| compound | space group | case | theory | remark | theoretical widest gap near the Fermi level [eV] |
|---|---|---|---|---|---|
| 2H-BaNiO3 | P63/mmc | Be(Ni) defect, 1 of 6 replaced | HSE06 hybrid DFT | doubtful | 1.839 |